Calculated properties

formula  symmetry  system  method  remark  result
orthorhombic La2MgZnTe5  Cmc2_1, #36  excess electron self-trapped as a small polaron  r2SCAN+rVV10  no self-trapped carrier was found  EST 0.00 eV
tetragonal AgGa3As2Se2  P-4m2, #115  Mg_Ga, Wyckoff position 2f (0.5, 0.5, 0.26)  HSE06  -  transition level ε(−/0) measured from the VBM 0.05 eV; transition level ε(−/0) measured down from the CBM 0.89 eV
orthorhombic SrS3  Aea2, #41  Br_S, Wyckoff site 8b, x = 0.14, y = 0.17, z = 0.64, growth conditions minimizing the defect formation energy  r2SCAN+rVV10 with HSE06 band edges  further charges may be stable  energy of formation for net charge 0 with the electron chemical potential at the VBM 0.77 eV; energy of formation for net charge -1 with the electron chemical potential at the VBM 1.09 eV
diamond cubic Si  -  (Ge_Si + H_i) complex  HSE06  -  net magnetic moment of the defect with charge +1 0 μB; net magnetic moment of the defect with charge -1 0 μB
3C-SiC  -  (B_Si + N_C) complex  r2SCAN  -  relative energy of the most stable configuration found at 3.61 Å separation (q = 0, closest pair set to zero) 0.47 eV
SrPtAuSn2  P4/nmm  (101) surface, ending in half a plane of Sr over AuSn  r2SCAN  -  WF 2.97 eV
Ca2Ti3O8  C2/m  interstitial H  HSE06  further charges may be stable  transition level ε(0/+) measured from the VBM 3.88 eV; transition level ε(0/+) measured down from the CBM 0.54 eV
(001) orthorhombic CrOBr surface  Pmmn, #59  terminated by Br over Cr, from the bulk band edges  HSE06  -  E_vac − E_CBM 4.18 eV
layered perovskite La2Ti2O7  P2_1, #4  Ti_La, Wyckoff site 2a, x = 0.35, y = 0.54, z = 0.89  DD-RSH-CAM  further charges may be stable  E_ZPL (hole capture, initial charge 0) 3.73 eV; reorganisation energy λ for hole capture by a centre of charge 0 1.83 eV; mean phonon energy ħω for hole capture at q = 0 65 meV; classical hole capture barrier from the configuration coordinate diagram (initial charge 0) 0.50 eV; emission maximum assuming radiative hole capture by a center of charge 0 1.91 eV; luminescence band width at 300 K for capture of a hole by the defect with charge 0 0.88 eV
ZnAl2O4 spinel  Fd-3m, #227  Vac_Zn  r2SCAN with HSE06 band edges  -  transition level ε(2−/−) measured from the VBM 2.43 eV; transition level ε(2−/−) measured down from the CBM 3.55 eV
orthorhombic Ca2GaAlO5  Ima2, #46  Ca vacancy (Vac_Ca) diffusion, ion charge: 2, path: the easiest  r2SCAN on a learned potential's paths  -  migration energy 1.98 eV
monoclinic NbS4  C2/c, #15  N_S, 8f position, fractional coordinates 0.23, 0.31, 0.76, synthesis conditions most favouring the defect  r2SCAN+rVV10 with HSE06 band edges  -  formation energy with the Fermi level at midgap 2.54 eV